DFT results

r2SCAN+D3(BJ) run on HgSSeZn (P3m1) finished: ΔEf = -0.57 eV per atom
GFN1-xTB (tight binding) run on Sn3Si5 (Pmm2) finished: cell volume per atom = 25.5 A^3/atom